With PET-OMat-S (machine-learned potential), we obtain for HfTa3Nb2C3 [P3m1] a VRH shear modulus G of 92.83 GPa, an E_VRH of 242.6 GPa, a c11 of 386.9 GPa, a c12 of 106.0 GPa, a c13 of 122.3 GPa and a c33 of 408.3 GPa.